First-principles data

Calculations on adsorbed CH2NH2 on Si-terminated TaSi2(10-12) with RPBE//rev-vdW-DF2 (remark: the same calculation in rev-vdW-DF2 missed its lab check) yield a formation energy taking CH4(g), NH3(g) and H2(g) as reference states of 0.95 eV.

With DD-PBE0, we obtain for self-trapped holes (a peroxide at charge +2) in amorphous In-Ga-Zn oxide (In:Ga:Zn = 4:1:1) (on atoms within a few Å of an O site at the top of the valence band, originally bonded to Ga at 1.83 Å, Zn at 1.94 Å, Zn at 2.10 Å, In at 2.17 Å, Fermi level at the conduction band minimum, against the perfect film) (remark: a learned potential made the glass; not checked against measurements, and a related check on crystals missed; a single hole may be bound too weakly; one site in one model; includes a lasting rearrangement of the glass; a lower form of another sort isn't counted) an energy of formation for charge state +1 of 2.18 eV.

With rev-vdW-DF2, we obtain for adsorbed cyclo[C(C(C)(CH3))CHCHC(CO)CHCH] on the Ru(10-11) surface (remark: this method missed its lab check) a formation energy taking CH4(g), H2O(g) and H2(g) as reference states of 7.50 eV.

Calculations on amorphous indium gallium zinc oxide (In:Ga:Zn = 1:3:2 in atomic ratio) with interstitial oxygen (at a site where it rests at charge 0 as a peroxide ion, with O bonded to Zn at 1.98 Å, Zn at 2.07 Å, and O bonded to Ga at 1.85 Å, Ga at 2.13 Å, Fermi level at the conduction band minimum, against ½O2) with HSE06 (relaxed in HSE06) (remark: a learned potential made the glass; not checked against measurements, and a related check on crystals missed; one site in one model; includes a lasting rearrangement of the glass) yield an energy of formation for charge state -1 of 0.02 eV and an energy of formation for charge state -2 of -1.38 eV.

With HISS, we obtain for interstitial oxygen in amorphous indium zinc oxide (In:Zn = 2:1) (at a site where it rests at charge 0 as a peroxide ion, with O bonded to In at 2.11 Å, In at 2.23 Å, and O bonded to Zn at 1.97 Å, In at 2.20 Å, Fermi level at the conduction band minimum, against ½O2) (remark: a learned potential made the glass; not checked against measurements, and a related check on crystals missed; a single hole may be bound too weakly; one site in one model) an energy of formation for charge state -1 of 0.28 eV.

With optB88-vdW//rev-vdW-DF2, we obtain for adsorbed SiH2N(CH3)2 on Si-terminated NbSi2(10-12) (remark: the same calculation in rev-vdW-DF2 missed its lab check) a formation energy (gas-phase reference states: CH4, NH3, SiH4, H2) of -0.07 eV.

Calculations on OH adsorbed on the Co/Si termination of CoSi(100) with optB88-vdW//rev-vdW-DF2 (remark: the same calculation in rev-vdW-DF2 missed its lab check) yield a formation energy referenced to gas-phase H2O and H2 of -0.90 eV.

Calculations on CH2C(O)CHC(CH2)O adsorbed on Pt(111) with optB88-vdW//rev-vdW-DF2 (remark: the same calculation in rev-vdW-DF2 missed its lab check) yield a formation energy taking CH4(g), H2O(g) and H2(g) as reference states of 5.36 eV.